{"formula": "matlockite-type PbBrF(001)/cubic Na2Se(111) interface", "xc": "r²SCAN+rVV10 with HSE06 band edges", "valence offset (film less substrate) [eV]": -3.00, "conduction offset (film less substrate) [eV]": -2.69}
{"formula": "tetragonal Ba2 Hf1 O4", "sg": "I4/mmm, tetragonal", "xc": "DD-r²SCANH with spin-orbit coupling", "calculated band gap [eV]": 5.80}
{"formula": "FeNi4Zn3", "sg": "P4/mmm", "xc": "r2SCAN meta-GGA", "shear modulus [GPa]": 61, "Young's modulus [GPa]": 163}
{"formula": "GeSe/SnS2 van der Waals heterostructure", "xc": "r²SCAN+rVV10 with HSE06 band edges", "remark": "unreliable, as it has next to no gap; this method failed a lab check: barrier for holes", "hole barrier from the lower sheet into the upper [eV]": -1.94}
{"formula": "GeH/ZrNCl van der Waals heterostructure", "xc": "r²SCAN+rVV10 with HSE06 band edges", "remark": "this method failed a lab check: barrier for holes", "hole barrier from the lower sheet into the upper [eV]": -2.28}
{"formula": "InAsP (P content 68.75%)/InGaAs (In content 37.5%), pseudomorphic on InP(110)", "xc": "HSE06 with spin–orbit coupling", "electron barrier from the first layer into the second [eV]": -0.212, "hole barrier from the first layer into the second [eV]": -0.256, "calculated first layer's gap [eV]": 1.04, "calculated second layer's gap [eV]": 0.575}
{"formula": "A15 Nb3Te", "xc": "r2SCAN meta-GGA", "shear modulus [GPa]": 92, "Young's modulus [GPa]": 235}
{"formula": "amorphous Si0.9Ca0.1O1.9 on top of GaN", "xc": "r²SCAN with hybrid band edges", "remark": "a learned potential made the glass; this method failed a lab check: barrier for electrons", "electron barrier [eV]": 3.31}
{"formula": "orthorhombic Ag3PS4(100)/rhombohedral NaYS2(0001) junction", "xc": "r²SCAN+rVV10", "work of separation [J/m²]": 0.756, "shortest distance across [Å]": 2.49, "interface dipole [eV]": 2.83}
{"formula": "orthorhombic ScAlN2(110) [wurtzite (10-10)]/rhombohedral MgAl2Se4(0001) interface, lattice match 2", "xc": "r²SCAN+rVV10 with HSE06 band edges", "valence offset (film less substrate) [eV]": 0.287, "conduction offset (film less substrate) [eV]": 2.54}
{"formula": "layered LiNbO2(0001)/rhombohedral LiRhO2(0001) junction", "xc": "r²SCAN+rVV10", "work of separation [J/m²]": 2.26, "shortest distance across [Å]": 2.15, "interface dipole [eV]": -0.0429}
{"formula": "Pnma Ca2Ge(001) on F-43m AgI(111)B, fit 2", "xc": "r²SCAN+rVV10", "work of separation [J/m²]": 1.46, "shortest distance across [Å]": 2.66, "interface dipole [eV]": -2.32}
{"formula": "rhombohedral CuAlO2(01-12)/orthorhombic BaZnF4(010) junction", "xc": "r²SCAN+rVV10", "work of separation [J/m²]": 0.951, "shortest distance across [Å]": 1.91, "interface dipole [eV]": 1.41}
{"formula": "fcc Au(111)/orthorhombic ScAlN2(110) [wurtzite (10-10)] junction, lattice match 4", "xc": "r²SCAN+rVV10", "shortest distance across [Å]": 2.22, "interface dipole [eV]": 1.72}
{"formula": "fcc Ag(100)/orthorhombic Sb2S3(100) junction", "xc": "r²SCAN+rVV10", "shortest distance across [Å]": 2.43, "interface dipole [eV]": 0.00265}
{"formula": "cubic TbHg(100)/orthorhombic SrCaGe(100) junction", "xc": "r²SCAN+rVV10", "shortest distance across [Å]": 2.76, "interface dipole [eV]": 2.16}
{"formula": "bcc Na(110)/orthorhombic Pd7Se4(100) junction", "xc": "r²SCAN+rVV10", "work of separation [J/m²]": 1.67, "shortest distance across [Å]": 2.66, "contact potential [eV]": -2.05}
{"formula": "VSe2 (2L)", "xc": "r²SCAN+rVV10", "remark": "this method failed a lab check: work of separation", "work of separation [J/m²]": 0.352}
{"formula": "rock-salt NdS(100)/tetragonal Ba2HfS4(001) junction", "xc": "r²SCAN+rVV10", "shortest distance across [Å]": 2.79, "interface dipole [eV]": -0.225}
{"formula": "fcc Ag(111)/tetragonal Ba3SiO5(112) junction", "xc": "r²SCAN+rVV10", "shortest distance across [Å]": 2.38, "interface dipole [eV]": 1.98}
{"formula": "Fm-3m TaN(100) on P41212 SiO2(001)", "xc": "r²SCAN+rVV10 with HSE06 band edges", "remark": "this method failed a lab check: a barrier's change between two metals on one substrate", "electron barrier [eV]": 3.15, "hole barrier [eV]": 4.40}
{"formula": "tetragonal Ba2OTe(001)/cubic Si(100) interface, lattice match 3", "xc": "r²SCAN+rVV10 with HSE06 band edges", "valence offset (film less substrate) [eV]": -0.860, "conduction offset (film less substrate) [eV]": 0.440}
{"formula": "hexagonal Al1 C1 Hf1 Ta1", "sg": "P-6m2, hexagonal", "xc": "r²SCAN+rVV10", "net magnetic moment [μB/atom]": 0.00}
{"formula": "Be3Zn/amorphous HfO2", "xc": "r2SCAN meta-GGA", "remark": "a learned potential made the glass", "work function of the parted electrode [eV]": 4.09, "unrelaxed work of separation [J/m²]": 3.02}